DFT results

[r2SCAN] monoclinic ordered PbS0.25Te0.75 in C2/m, no. 12: lowest ω_opt(Γ) (< 0 if imaginary) = -26.29 cm-1
[PBEsol] monoclinic CsNO2 in Cm, no. 8 (remark: doubtful): harmonic mean of the directional hole effective masses = 3.008 m₀
[HSE06] tetragonal NiPdAu2In8 in I4/mmm, no. 139 (remark: without LO-TO splitting): maximum zone-center phonon frequency (no LO-TO splitting) = 177 cm-1
[PET-OMat-S (machine-learned potential)] Ca2In3GaTe8 in Pm, +3.6% biaxial strain in the (010) plane, other dimensions held: total energy per atom referenced to zero strain = 14.46 meV/atom, average in-plane stress (tensile positive) = 1.607 GPa
[HSE06] In2Ga3P2As3 in Imm2 (remark: without LO-TO splitting): maximum zone-center phonon frequency (no LO-TO splitting) = 354 cm-1
[PBEsol] tetragonal CaAgPO4 in I-4, no. 82: bulk modulus B0 = 61 GPa
[r2SCAN] trigonal Hf2Ti3MoN6 in P-3m1, no. 164: theoretical density = 9.131 g cm⁻³, ⟨dNN⟩ = 2.156 Å, a = 3.088 Å, unit cell dimension c = 14.98 Å, avg. NN distance at the Mo site (6 neighbors) = 2.186 Å
[HSE06] tetragonal CaRhSi in P4/nmm, no. 129: bulk modulus B0 = 68 GPa
[r2SCAN] B2NP in P-4m2, +2.4% biaxial strain in the (110) plane: a = 2.924 Å, unit cell dimension c = 8.360 Å, theoretical density = 3.095 g cm⁻³, ⟨dNN⟩ = 1.774 Å, min. B–1NN distance = 1.697 Å, longest center-to-vertex distance in the B coordination polyhedron = 1.910 Å
[optB88-vdW] orthorhombic Ca3ZnO4 in Cmmm, no. 65, -0.8% axial strain in the [001] direction: volume per atom = 12.9 Å^3/atom
[r2SCAN] Sc2GaC in P63/mmc: volume per atom = 17.3 Å^3/atom
[HSE06] rhombohedral Ta2PtCu3 in R-3m, no. 166: DOS within ~0.2 eV of EF = 0.565 states/eV per atom